Calculated properties

* beta-Si3N4 in No. 176, chromium substitutional on silicon (CrSi), charge -2, spin 2, about Cs symmetry, nucleus: N with 2 Si at 1.66 Å and 1 Cr at 1.96 Å, 1.96 Å from the atom with the most spin: PBEsol on HSE06 geometries ¹⁴N Fermi contact hyperfine constant -3.25 MHz, b(¹⁴N) in A∥ = a + 2b 0.46 MHz, Voronoi atomic spin population ρ 0.077 electrons
* GaN, gallium–nitrogen divacancy (VGa–VN), charge +1, spin 1/2, about C1 symmetry, nucleus: N with 3 Ga at 1.85 to 1.87 Å, 3.45 Å from the atom with the most spin, mean of 2 alike: DD-PBE0 on HSE06 geometries ¹⁴N Fermi contact hyperfine constant 4.55 MHz, b(¹⁴N) in A∥ = a + 2b 2.04 MHz, ¹⁴N nuclear quadrupole coupling constant -1.87 MHz, Voronoi atomic spin population ρ 0.038 electrons